Simulation summary

rev-vdW-DF2 + harmonic transition-state theory run on penetration of atomic hydrogen into the scandium-terminated (010) surface of ScSi, axes c < a < b, the most weakly bound atom of an adsorbed layer of 10.3 H atoms/nm² (6 per cell), with the others left on the surface, from its most stable site on the surface to that up to 2.15 Å deep, no tunneling (remark: not checked against measurements) finished: lg(k/s⁻¹) at 200 °C = 2.4, lg(k/s⁻¹) at 300 °C = 4.2, lg(k/s⁻¹) at 400 °C = 5.6
r²SCAN molecular dynamics run on Si(100)-(2×1) with Br-saturated dimers (1 Br on each dimer Si), one impact of a neutral 25 eV Br atom, incident along the normal, on a line that passes 0.93 Å from Br 2.1 Å above the top and 0.70 Å from Si at the top, slab at 0 K, depths below the host's highest atom, negative above it (remark: one trajectory, not a mean) finished: projectile depth d(t = 45.9 fs) = -2.97 angstrom, projectile depth d(t = 58.8 fs) = -2.57 angstrom, projectile depth d(t = 124.1 fs) = -0.81 angstrom, projectile depth d(t = 268.8 fs) = -2.08 angstrom, projectile depth d(t = 367.8 fs) = -3.91 angstrom, projectile depth d(t = 535.8 fs) = -6.18 angstrom
DFT (PBEsol) run on (0001) face of beta-Si₃N₄ carrying 6.0 NH₂ sites and 6.0 NH sites per nm², band of the N-H stretch of hydrogen-bonded NH2 bonded to Hf and Si (the lower in wavenumber of 2 such; one mode per cell) at the reacting site before the step N-H* + N-Hf(NH2)3* → (N)2Hf(NH2)2* + NH3 (earlier: HfCl4 binds at N-H and loses Cl as HCl, then NH3 replaces the grafted group's Cl with NH2, releasing HCl (three times)), 1.5 nm² cell (remark: such values missed their lab check in r2SCAN+rVV10) finished: wave number (harmonic) = 3090 cm⁻¹
r²SCAN ΔSCF on HSE06 geometries run on SiO₂ on the {0001} faces of 4H-SiC, Si atom (bonded to 3 O at 1.60 to 1.61 Å and 1 F at 1.60 Å; bonded to the added F; 2.6 Å into the amorphous SiO2 from the interface at the Si face (0001) of 4H-SiC) at an O vacancy with added F (charge 0; spin moment 1 μB; 1.0 Å into the amorphous SiO2 from the interface at the Si face (0001) of 4H-SiC) in a stack (remark: atoms' shifts narrowly missed their lab check; one small model of the interface; the mean of any spin-split line; the frozen core made Si's shifts 12% too large in test molecules) finished: Si 2p core-level shift relative to the same atom in the defect-free structure = 0.75 eV
r²SCAN ΔSCF on HSE06 geometries run on bilayer of a-Al₂O₃ on top of a-InGaZn₄O₇, Al atom (bonded to 4 O at 1.79 to 1.96 Å and 1 S at 2.29 Å; bonded to the added S; 2.2 Å into the amorphous Al2O3 from the interface) at an O vacancy with added S (charge 0; 0.1 Å into the amorphous Al2O3 from the interface) in a stack (remark: atoms' shifts narrowly missed their lab check; one small model of the interface; includes a wider rearrangement of the stack; the frozen core made Al's shifts 12% off in test molecules) finished: ΔEB(Al 2p) referenced to the average line position inside the a-Al₂O₃ layer without the defect = -0.37 eV
HSE06 hybrid DFT run on hexagonal gallium nitride, F_N–F_N center, charge +1, spin 1/2, about C1 symmetry, nucleus: F with 2 Ga at 1.88 to 2.11 Å, part of the defect, 2.91 Å from the atom with the most spin (remark: this charge is never the stable one; in a test radical the isotropic part was over 25% off the all-electron value) finished: principal fluorine-19 hyperfine coupling closest to zero = 41.4 MHz, principal fluorine-19 hyperfine coupling of intermediate magnitude = 42.9 MHz, principal value of A(¹⁹F) with the largest magnitude = 129 MHz, core-polarization contribution to the isotropic ¹⁹F hyperfine constant = -14.9 MHz
RPBE//rev-vdW-DF2 run on CH₃O* → CH₃* + O*, Al/Cu-terminated η2-CuAl(001), axes b < c < a (remark: not checked against measurements) finished: ΔEr (each adsorbed species calculated separately) = -0.90 eV
LC-ωPBE-D3(BJ)/SMD//B3LYP-D4 run on Si–Br bond cleavage in SiH₃-Br by HF₂⁻ in aqueous solution, 3 further explicit waters, etchant at 1 mol/L, associative path (remark: this method missed its lab check; no saddle was found, so a constrained structure stands in for it) finished: G(TS2) − G(separated reactants) for the Si–Br bond-breaking step at 25 °C = -14.8 kJ mol⁻¹
ωB97M-V/SMD//B3LYP-D4 with no outer waters run on Au(SO₄)(OH)²⁻ ion in water solution, linear, singlet, ligand bound by 1 sulfuryl O; ligand, in any protonation state: sulfate finished: E_HOMO = -9.090 eV, orbital energy of the possibly diffuse LUMO = 0.999 eV, solvation energy from a continuum solvent model = -845.8 kJ mol⁻¹, electric dipole moment μ (centre-of-mass origin) = 12.73 D
r²SCAN with half a core hole run on amorphous indium gallium zinc oxide with an atomic ratio of In:Ga:Zn = 2:1:2, O atom (of those within 4 Å) whose 1s level changes most at an O vacancy (charge +2) (remark: such values missed their lab check; a learned potential made the glass; some sites include a lasting rearrangement of the glass) finished: O K-edge centroid scatter (1σ, 31 sites) = 0.27 eV, spectral centroid Ec of the O K-edge absorption over 528–548 eV at 1 eV broadening, calibrated using the measured ZnO peak and averaged over the 3 sites with 2 In + 1 Ga coordination = 538.66 eV, center of gravity of the O K-edge absorption from 528 to 548 eV (mean of the 5 sites coordinated to 2 In, 1 Ga and 1 Zn, with 1 eV broadening, energy scale calibrated to the measured ZnO peak) = 538.56 eV, spectral centroid Ec of the O K-edge absorption over 528–548 eV at 1 eV broadening, calibrated using the measured ZnO peak and averaged over the 3 sites with 2 In + 2 Zn coordination = 538.48 eV, spectral centroid Ec of the O K-edge absorption over 528–548 eV at 1 eV broadening, calibrated using the measured ZnO peak and averaged over the 3 sites with 3 In + 1 Zn coordination = 538.52 eV, center of gravity of the O K-edge absorption from 528 to 548 eV (mean of the 4 sites coordinated to 1 In, 1 Ga and 1 Zn, with 1 eV broadening, energy scale calibrated to the measured ZnO peak) = 538.72 eV
harmonic transition-state theory on rev-vdW-DF2 run on CH₃NCH₂* → CH₃N* + CH₂* on the Al/Cu-terminated θ-CuAl₂(101) surface (remark: this method missed its lab check on barriers) finished: log10 of the forward rate constant in s⁻¹ at 200 °C = -1.6, log10 of the forward rate constant in s⁻¹ at 300 °C = 1.1, log10 of the forward rate constant in s⁻¹ at 400 °C = 3.0, log10 kb (s⁻¹ per site, unit coverages) at 300 °C = -2.0, log10 of the reactive sticking coefficient at 300 °C = -3.6
r²SCAN on HSE06 geometries run on zinc-blende SiGe (F-43m), P on Ge's site next to interstitial O, an ordered alloy, charge 0, spin 1/2, about Cs symmetry, nucleus: P with 1 O at 1.59 Å and 3 Si at 2.31 to 2.32 Å, part of the defect and with the most spin (remark: this charge is never the stable one; probably depends on the cell's size; sensitive to the k-mesh) finished: N↑ − N↓ in the atom's Voronoi cell = 0.114 electrons
HISS run on 4H-SiC (P63mc), As on Si's site next to B on C's site, on the quasi-cubic site of C and the quasi-cubic site of Si, net spin 1 μB at charge +1 and 0 μB at charge 0 (remark: such values missed their lab check) finished: vertical emission energy for radiative electron capture at charge state +1 = 2.94 eV, vertical optical transition energy for hole ionization at q = +1 = 0.74 eV
one-shot HSE06 on r²SCAN+rVV10 orbitals and geometries run on substrate-free ultrathin film of anatase-type TiO₂ (parent space group I41/amd, (101) orientation, 6 cation layers), 2×1 cell, bare, doped with 2 Al for Ti and 1 O vacancy per 39 Å² cell, dopants in the second cation layer (remark: not checked against measurements) finished: solution energy (taking up corundum and giving off rutile TiO2) = 0.765 eV per Al
rev-vdW-DF2 run on bare Ir(111), band of the symmetric Ir-Al stretch of Al bonded to two C and three Ir (one mode per cell) at the reacting site before the step Cl* + AlMe2* → AlMe2Cl (earlier: AlMe2Cl monomer dissociates at its bond to Cl), 1.0 nm² cell (remark: such values missed their lab check in r2SCAN+rVV10) finished: wave number (harmonic) = 297 cm⁻¹
r2SCAN meta-GGA run on amorphous indium gallium zinc oxide with an atomic ratio of In:Ga:Zn = 3:1:1, O atom (bonded to 2 In and 2 Zn; to 2 In and 1 Zn without the defect; 3.59 Å from the defect) at interstitial H (charge -1; as H on metal; nearest metals Ga at 1.8 Å, In at 1.9 Å, Zn at 3.0 Å, In at 3.4 Å and In at 3.4 Å) (remark: not checked against measurements; a learned potential made the glass; usually not the lowest form at this charge; without the cell's charged background, about 0.2 eV higher per unit of positive charge; with the core hole its sign may differ) finished: O 1s BE shift (initial state only) vs. mean O BE of the defect-free film = -0.30 eV, change in the atom's initial-state O 1s binding energy on introducing the defect = -0.11 eV
r2SCAN meta-GGA run on 3C-gallium phosphide, Sb interstitial migration, path: the lowest for long-range travel, charge -1 (remark: a rival form or path lies close; not checked against measurements) finished: lowest principal component of the activation elastic dipole tensor, transition state minus the orientation average of the ground state (positive if the crystal expands) = -12.4 eV, intermediate principal component of the activation elastic dipole, saddle point minus orientation-averaged ground state (positive if it expands the crystal) = 3.4 eV, ΔP_max, largest principal elastic dipole of the transition state after subtracting the orientation-averaged ground-state dipole (positive for dilatation of the crystal) = 5.1 eV
LAK ΔSCF on r²SCAN geometries run on amorphous indium-zinc oxide (5:1 In:Zn), metal atom (of those within 4 Å) whose 1s level changes most at an O vacancy (charge +2) (remark: not checked against measurements; a learned potential made the glass; without the cell's charged background, about 0.2 eV higher per unit of positive charge; some sites aren't minima in HSE06; some sites include a lasting rearrangement of the glass) finished: In 3d BE shift vs. the defect-free film's In mean (average of 28 In sites) = 0.31 eV, lowest In 3d chemical shift from the mean indium binding energy in the defect-free film (28 sites where the atom is indium) = -0.17 eV, ΔBE(In 3d) relative to the In mean in the defect-free film (max of 28 In sites) = 0.75 eV, In 3d core-level shift (CLS) averaged over the 6 sites with 4 O as bonded neighbours and referenced to the mean In binding energy in the defect-free film = 0.55 eV, In 3d core-level shift (CLS) averaged over the 18 sites with 5 O as bonded neighbours and referenced to the mean In binding energy in the defect-free film = 0.26 eV, In 3d core-level shift (CLS) averaged over the 4 sites with 6 O as bonded neighbours and referenced to the mean In binding energy in the defect-free film = 0.13 eV
r2SCAN meta-GGA run on amorphous In-Ga-Zn oxide (In:Ga:Zn = 5:1:3), Ga atom (bonded to 4 O; 3.26 Å from the defect) at an O vacancy holding one H (charge +1; as H on metal; the missing O was bonded to 2 In and 2 Zn; nearest metals Zn at 1.9 Å, Zn at 2.0 Å, In at 2.2 Å, In at 2.4 Å and Ga at 3.3 Å) (remark: such values missed their lab check; a learned potential made the glass; the sign means little, as η is near 1) finished: NQCC C_Q for Ga-71 = 21.4 MHz, asymmetry parameter η of the electric field gradient tensor = 0.90
RPBE on r²SCAN geometries run on added Ge atom in a-TaC, relaxed from the largest voids, mean over sites (remark: not checked against measurements; a learned potential made the glass; an estimate, as the glass settled further at some sites; the glass settled further at some sites) finished: solution energy with bulk germanium as the reference state = 0.94 eV
PBE0-D3(BJ)/SMD//B3LYP-D4 run on Si–O bond scission in aqueous SiH(GeH₃)₂-OH, a molecular model of SiGe, by H2O with the aid of H₃PO₄, 3 further explicit waters, etchant at 1 mol/L, associative path (remark: this method missed its lab check) finished: ΔG‡ at 25 °C (maximum rise in G from the reactants or any prior minimum) = 69.2 kJ mol⁻¹, decadic logarithm of the Eyring–Polanyi rate per bond in s⁻¹ at 25 °C with etchant at 1 mol dm⁻³ = 0.7
PBEsol ΔSCF on r²SCAN+rVV10 geometries run on Mo(110)-(2×1)-O (θ = 1/2, 3-fold hollow sites), O atom (bonded to C, and to 2 Mo of the surface; one of 2 alike) of intact adsorbed tricarbonyl(1,3-cyclohexadiene)ruthenium, coverage 0.89 per nm² (remark: its lab check passed, but had no case like this; a bond of the surface opens) finished: O 1s BE (vs. EF, one-point calibration to experiment) = 531.66 eV
optB86b-vdW on r²SCAN geometries run on W₂C (ditungsten carbide) (P-31m, no. 162), palladium impurity atoms dissolved, rich limits set by the pure elements or spontaneous vacancies, ignoring other compounds (remark: the same calculation in r2SCAN missed its lab check) finished: activation energy for W-vacancy-mediated diffusion at equilibrium under W-rich conditions, referenced to the most stable site = 4.37 eV, equilibrium activation energy Q for diffusion via W vacancies in the C-rich limit, measured from its lowest-energy site = 4.29 eV
r²SCAN on HSE06 geometries run on monoclinic hafnium oxide (P2₁/c, no. 14), C_O–Zr_Hf center, charge +1, spin 1/2, on the O site with 3 Hf at a mean 2.08 Å, about C1 symmetry, nucleus: Hf with 7 O at 2.04 to 2.24 Å, 3.14 Å from the atom with the most spin finished: N↑ − N↓ in the atom's Voronoi cell = 0.011 electrons
RPBE run on NiGe (Pnma), MnP-type structure, axes b < a < c, in tension along [010], other stresses relaxed (remark: not checked against measurements) finished: engineering strain corresponding to the ideal tensile strength = 16.2 %
rev-vdW-DF2 run on BH₃/Rh(111) precovered with hfac at a density of 1.3 nm⁻², 1.57 nm² cell, hfac: hexafluoroacetylacetonate finished: shortest B–Rh bond length between adsorbate and surface = 2.12 angstrom, shortest H–Rh bond length between adsorbate and surface = 1.81 angstrom, d_max(B-H) within the adsorbate = 1.32 angstrom
r²SCAN ΔSCF run on alpha-Al2O3 (R-3c), C on O's site next to Zn on Al's site, charge +1, atom: C with 2 O at 1.56 to 1.57 Å, 1 Zn at 2.01 Å and 2 Al at 2.02 to 2.16 Å, part of the defect (remark: such values missed their lab check) finished: C 1s initial-state CLS vs. C_Al (q = +1) = -5.10 eV
r²SCAN+rVV10 run on a shorted capacitor of polar (Pca21) Hf0.5Zr0.5O2 (111) between Ru(0001) electrodes, 6 cation planes thick, ordered alloy, hcp Ru strained to fit the film, abrupt single-domain model, polarization counted from cubic fluorite, with Ge in place of all the outermost cations at its top interface, polarized toward the top interface (remark: not checked against measurements; the film became distorted at an interface) finished: out-of-plane internal field E_int in the film (positive if parallel to the polarization) = 3.3 MV/cm
HSE06 on r²SCAN+rVV10 geometries run on strontium-doped Hf₀.₅Zr₀.₅O₂ in the polar Pca2_1 phase, Sr on 3.12% of cation sites with compensating V_O on 1.56% of O sites, clamped to the polar phase's (111) plane at +1% biaxial strain, in its own lowest orientation, one quasi-random Zr16Hf15SrO63 cell (remark: not checked against measurements) finished: relative energy with respect to the ferroelectric Pca2_1 film = 0.0 meV per formula unit
transition-state theory with Eckart tunneling on r²SCAN-D4//ωB97X-D3(BJ) run on gas-phase abstraction SiH(N(CH3)2)3 + NH2 → SiH(N(CH2)(CH3))(N(CH3)2)2 + NH3 finished: log10(k∞/cm³ molecule⁻¹ s⁻¹) at 100 °C = -11.2, log10(k∞/cm³ molecule⁻¹ s⁻¹) at 200 °C = -11.6, log10(k∞/cm³ molecule⁻¹ s⁻¹) at 300 °C = -11.8, log10(k∞/cm³ molecule⁻¹ s⁻¹) at 400 °C = -11.9
RPBE on rescaled r²SCAN geometries run on NiSi (nickel monosilicide) (Pnma, no. 62), one I atom captured by the Ni monovacancy (remark: not checked against measurements; the lowest interstitial has a host atom off its site, which may take a high barrier to reach; the small cell strains the interstitial, raising its energy) finished: log10 of the vacancy concentration per host atom required to trap 50% of the I at 100 °C = -27.9, log10 of the vacancy concentration per host atom required to trap 50% of the I at 400 °C = -15.5, log10 of the vacancy concentration per host atom required to trap 50% of the I at 800 °C = -9.8
detailed balance with unit sticking on r²SCAN+rVV10//rev-vdW-DF2 run on Al(C2H5)F2 adsorbed on Al-terminated D023-ZrAl3(110) (remark: the same calculation in rev-vdW-DF2 missed its lab check on binding energies) finished: log10 of the desorption rate constant in s⁻¹ at 200 °C = -6.3, log10 of the desorption rate constant in s⁻¹ at 300 °C = -2.1, log10 of the desorption rate constant in s⁻¹ at 400 °C = 0.8